Calculated properties

Crystal  System  Method  Remark  Result
freestanding (101)-oriented tetragonal Hf0.5Zr0.5O2 (P42/nmc) thin film with a thickness of 5 cation layers  Miller indices referred to a 3.6 × 3.6 × 5.2 Å cell, alternating Hf and Zr planes, 1 O adsorbed as peroxide per 45 Å² cell on each surface  r2SCAN+rVV10  not checked against measurements  cation layer 1–2 spacing (surface layer = 1, avg. of both sides) 2.892 Å; cation layer 2–3 spacing (surface layer = 1, avg. of both sides) 2.938 Å
a free-standing (011) film of 8 cation layers cut from non-polar orthorhombic (Pbcn) ZrO2  indexed on a 5.0 × 5.6 × 5.2 Å cell, bare  r2SCAN+rVV10  not checked against measurements; the Pbcn crystal isn't quite a minimum; the film left that phase as it relaxed, and what it became depends on the search  cation layer 1–2 spacing (surface layer = 1, avg. of both sides) 1.474 Å; cation layer 2–3 spacing (surface layer = 1, avg. of both sides) 1.952 Å; cation layer 3–4 spacing (surface layer = 1, avg. of both sides) 1.817 Å; cation layer 4–5 spacing (surface layer = 1, avg. of both sides) 1.728 Å
free-standing HfO2 slab (parent phase: monoclinic P21/c, orientation: (101), cation layers: 5)  clean surface  r2SCAN+rVV10  not checked against measurements  cation interlayer distance d_1,2, counted from the higher-vacuum-level face 1.340 Å; cation interlayer distance d_2,3, counted from the higher-vacuum-level face 1.861 Å; cation interlayer distance d_3,4, counted from the higher-vacuum-level face 2.051 Å; cation interlayer distance d_4,5, counted from the higher-vacuum-level face 1.130 Å
freestanding anatase (I41/amd) TiO2 (101) slab with 4 cation layers  4 adsorbed H2O per face in a 2×1 cell (39 Å²)  r2SCAN+rVV10  not checked against measurements  cation layer 1–2 spacing (surface layer = 1, avg. of both sides) 3.517 Å; cation layer 2–3 spacing (surface layer = 1, avg. of both sides) 3.501 Å
unsupported (10-10) nanosheet of 7 cation layers taken from the wurtzite polymorph of AlN (P6_3mc)  clean surface  r2SCAN+rVV10  not checked against measurements  cation layer 1–2 spacing (surface layer = 1, avg. of both sides) 2.614 Å; cation layer 2–3 spacing (surface layer = 1, avg. of both sides) 2.676 Å; cation layer 3–4 spacing (surface layer = 1, avg. of both sides) 2.684 Å
8-cation-layer α-Al2O3(01-12) slab (corundum, R-3c) in vacuum  indexed with a = 4.8 Å, b = 4.8 Å, c = 13.0 Å, 1 × (O → 2 F) per 24 Å² surface cell on each side  r2SCAN+rVV10  not checked against measurements  cation layer 1–2 spacing (surface layer = 1, avg. of both sides) 1.468 Å; cation layer 2–3 spacing (surface layer = 1, avg. of both sides) 2.067 Å; cation layer 3–4 spacing (surface layer = 1, avg. of both sides) 1.415 Å; cation layer 4–5 spacing (surface layer = 1, avg. of both sides) 2.056 Å